Calculated properties

orthorhombic Cd3 Mg2 S4 Te1 (Cmc21) by DFT (r2SCAN) → magnetic moment 0.00 μB per atom
tetragonal Cu6 La2 P5 (105) (I4/mmm) by DFT (r2SCAN) → work function 4.53 eV
hexagonal Cu2 Ga1 (P63/mmc) by DFT (r2SCAN) → magnetic moment 0.00 μB per atom
rhombohedral As1 Ga1 In1 P1 (R3m) by hybrid DFT (HSE06) → calculated least direct gap 0.66 eV, calculated band gap with spin-orbit coupling 0.54 eV
pyroxene-type BiGaO3 (010) by DFT (r2SCAN) → surface energy 0.59 J/m²
trigonal Al1 C1 N1 Si1 (P3m1) by G0W0 from HSE06 → least direct gap by G0W0 from HSE06 6.08 eV, excess of the least direct gap over the band gap by G0W0 from HSE06 0.90 eV
calcium metasilicate-walstromite (001) by DFT (r2SCAN) → ionization energy 6.59 eV
trigonal Cs1 O8 P2 Ta1 (P-3) by r2SCAN+rVV10 → density 4.33 g/cm³, energy above competing phases -23 meV/atom, cohesive energy 5.97 eV/atom
BiInS2 (P21/m), (101) surface by DFT (r2SCAN) → work function 4.92 eV
orthorhombic As1 Hf1 Te1 (011) (Immm) by r2SCAN+rVV10 → work function 5.01 eV
orthoferrite SmFeO3 (Pnma) by DFT (r2SCAN) → shear modulus 85 GPa, Young's modulus 221 GPa
monoclinic Cu8 Fe1 O22 Sr6 Y3 (P2/m) by r2SCAN+U → shear modulus 65 GPa, Young's modulus 169 GPa
TaMoN (P4/nmm) by DFT (PBEsol) → formation energy -0.90 eV per atom
trigonal Cu4 Li1 Se4 (P-3m1), no spin by DFT (r2SCAN) → volume 18.4 Å³ per atom
orthorhombic Mg2 O3 Sr1 (Immm) by DFT (r2SCAN) → calculated band gap 4.09 eV
orthorhombic Ni2 Sc2 Sn1 (130) (Cmmm), no spin by DFT (r2SCAN) → surface energy 1.49 J/m²